Calculated properties

Crystal & Symmetry & System & Method & Remark & Result \\
\hline
amorphous In-Ga-Zn-O (In:Ga:Zn = 5:1:3) & - & O atom (bonded to 1 In and 2 Zn; 3.88 Å from the defect) at interstitial H (charge -1; as a hydroxyl; nearest metals Zn at 2.6 Å, Zn at 2.6 Å, In at 2.6 Å, In at 2.6 Å and Ga at 2.7 Å) & r2SCAN & such values missed their lab check; a learned potential made the glass; metals trap two of the electrons, and in HSE06 such forms are almost never as stable as charge +1; includes a lasting rearrangement of the glass & ¹⁷O quadrupole coupling constant (C_Q) 4.48 MHz; η$_{Q}$ 0.47 \\
O interstitial near the interfaces of Hf$_{0.5}$Zr$_{0.5}$O$_{2}$ on SiO$_{2}$ on Si(001) & - & 3.2 Å into the amorphous Hf0.5Zr0.5O2 from interface 3, the second interface of SiO2 with Hf0.5Zr0.5O2, bonded to 1 Hf + 2 Zr at charge -2, Fermi level at the VBM of Si, against O2 molecules & HISS & one site in one model; not converged with the cell's size; not checked against measurements & E^f (q = -2) -2.43 eV \\
the reaction Si3H8* + Cl* → SiH3SiH2SiH2* + HCl* on Ni/Si-terminated NiSi(111) precovered with 6.9 Cl per nm² & - & 1.16 nm² cell & r2SCAN+rVV10//rev-vdW-DF2 & the same calculation in rev-vdW-DF2 missed its lab check on clean surfaces' barriers; an adsorbed state may be short-lived; the layer rearranges into a higher form than its reference, and a lower one may exist; the surface itself rearranges & transition-state energy relative to the separately adsorbed reactants 1.11 eV \\
MoF$_{6}$ on wurtzite ZnO(0001) hydroxylated with 5.6 bridging OH per square nanometre & - & coverage 0.92 per nm², intact & r2SCAN+rVV10 & partly dissociated, with a bond stretched by over 18%; the slab has an unscreened polarization field; a bond of the surface opens & Bader charge on the adsorbate (net, positive for electron loss) -0.89 e; vacuum level shift ΔE$_{vac}$ due to adsorption 2.51 eV \\
HfZrO4 & Pc & Al on Zr's site next to N on O's site, polar orthorhombic phase, Hf and Zr in alternate (001) planes, charge -1, spin 1/2, on the O site with 1 Hf and 2 Zr at a mean 2.11 Å, about C1 symmetry, nucleus: O with 2 Hf at 2.05 to 2.12 Å and 1 Zr at 2.16 Å, 2.88 Å from the atom with the most spin & r2SCAN on HSE06 geometries & in a test radical the isotropic part was over 25% off the all-electron value & isotropic hyperfine parameter a for ¹⁷O -8.50 MHz; anisotropic ¹⁷O hyperfine coupling constant b (A∥ = a + 2b) -3.57 MHz \\
Si-O hydrolysis step in acidic wet etching of SiO$_{2}$ (modeled by the Si(OSiH$_{3}$)F$_{2}$-OSiH$_{3}$ cluster) with aqueous H$_{3}$O⁺ & - & no further explicit waters, etchant at 1 mol/L, associative path & ωB97M-V/C-PCM//B3LYP-D4 & this method missed its lab check; a structure keeps a stray imaginary mode; with so few waters the separated reactants lie too high, so the etchant seems too reactive & Gibbs free energy of association of the separated reactants into the reactant complex at 25 °C 28.8 kJ/mol \\
atomic H adsorbed on Si-terminated PtSi(011) (axes b < a < c) precovered with 5.1 H per nm² & - & 1.58 nm² cell & rev-vdW-DF2 & this method missed its lab check on clean surfaces & formation energy E$_{f}$ with respect to gaseous H$_{2}$ 0.05 eV; adsorption energy difference from the bare surface (positive if weaker) 0.70 eV \\
wurtzite AlN & - & Li atom occupying an Al lattice site next to a Ti atom occupying an Al lattice site, charge +1, spin 1, about C1 symmetry, nucleus: Al with 4 N at 1.87 to 1.90 Å, 3.18 Å from the atom with the most spin & r2SCAN on HSE06 geometries & the ground state is unsure & ²⁷Al C$_{Q}$ 4.12 MHz; ∫(ρ↑ − ρ↓) dV over the atom's Voronoi cell -0.003 electrons \\